DFT results

| Crystal | Symmetry | Case | Method | Remark | Work function [eV] | experiment |
|---|---|---|---|---|---|---|
| TiGeSi | F222 | (110) surface, 8.4 Å film | GGA-PBEsol | - | 4.07 | - |
| Ru2Pt | Immm, No. 71 | (001) face, t_film = 8.3 Å | r2SCAN+D3(BJ)-ATM | - | 4.23 | - |
| fcc Ir | - | (001) face, t_film = 13.4 Å | PBE+rVV10L | - | 5.67 | work function = 5.67 eV (fcc, single crystal, (001) face) |
| PdNi2 | Immm | (100) surface, 4.0 Å film | GGA-PBE | - | 4.56 | - |
| NbGa3 | I4/mmm, No. 139 | (100) face, t_film = 5.7 Å | WC | - | 4.29 | - |
| Zr | - | thin (11-20)-oriented layer, ≈8 Å thick, Zr → Nb substitution at the outermost Zr sites | GGA-PBEsol | - | 4.17 | - |
| delta-AuSn | P63/mmc, No. 194 | (10-10) face, t_film = 3.8 Å | r²SCAN | - | 4.46 | - |
| CdHgPCl | R3m, No. 160 | freestanding sheet, 3 monolayers | r2SCAN+D3(BJ) | doubtful: the k-mesh, or the interpolation on it, may be too coarse | 4.11 | - |